First-principles data

Within r2SCAN molecular dynamics, the recoil ejection of F from the surface of HF-modified H-Si(110) (originally one H on each top Si, 4.8 HF/nm² added) (T = 0 K, cell area A = 1.25 nm², outward recoil ⊥ surface, outermost F bound to 1 surface Si) (remark: this method missed its lab check on differences between elements' cohesive energies; from the kinematics of one elastic head-on hit from behind, so not a sputtering threshold) is found to have a minimum He ion energy to give the threshold recoil of 14.1 eV, a minimum Ne ion energy to give the threshold recoil of 8.14 eV, a minimum Ar ion energy to give the threshold recoil of 9.30 eV, a minimum Kr ion energy to give the threshold recoil of 13.5 eV, a minimum Xe ion energy to give the threshold recoil of 18.4 eV and a minimum electron energy to give the threshold recoil of 66.1 keV. The recoil ejection of H from the surface of amorphous SiO$_{2}$ bearing free OH, reconstructed and then loaded with 5.5 HF per square nanometre (kick along the outward normal to the H atom and not to its ligands, which has 1 H-F bond to the surface or its ligands and lies 2.42 Å below the highest atom, 1.45 nm² cell at 0 K) was studied in r2SCAN molecular dynamics (remark: not checked against measurements; may be off, as the trajectory didn't conserve energy well; a learned potential made the glass; from the kinematics of one elastic head-on hit from behind, so not a sputtering threshold), where its minimum He ion energy to give the threshold recoil equals 9.66 eV, its minimum Ne ion energy to give the threshold recoil equals 34.3 eV, its minimum Ar ion energy to give the threshold recoil equals 64.7 eV, its minimum Kr ion energy to give the threshold recoil equals 132 eV, its minimum Xe ion energy to give the threshold recoil equals 205 eV and its minimum electron energy to give the threshold recoil equals 2.85 keV.